We ran DFT-r2SCAN on ordered SnMo0.5W0.5O4 (Pmm2) (2:2 superlattice) and found that its density is 7.497 g/cm^3, its average nearest-neighbor distance is 2.010 Å, its unit-cell parameter a is 6.649 Å, its unit-cell edge length b is 6.651 Å, its lattice constant c is 6.462 Å and its mean separation ⟨d⟩ between molybdenum and its 6 closest neighbors is 2.036 Å.
When Sr2Y2O4IBr (P4mm) (1 + 1 superlattice) is calculated with DFT-PBEsol, the average volume per atom is 21 Å³ per atom.
When Sr2CeZrN4 (P2/m) (1:1 superlattice) is calculated with DFT (LDA) (remark: doubtful: the gap is so narrow that the bands may be inverted), the electron effective mass is 0.31 m_e.
When ordered Hf0.5Zr0.5NiGe2 (P4mm) is calculated with DFT-HSE06, the average volume per atom is 16 Å³ per atom.